First-principles data

monoclinic HfO₂, pair made of a vacant Hf site and a vacant O site, on the O site with 3 Hf neighbours at a mean 2.08 Å, net spin 2 μB at charge +2 and 1 μB at charge +1 by HSE (remark: the host also self-traps holes; from an extrapolated curve; such barriers missed their lab check, and real ones can be far lower) → classical barrier for hole capture at charge state +1 (configuration-coordinate diagram) 0.07 eV, activation barrier for capture of a hole at charge +1, Marcus model 0.09 eV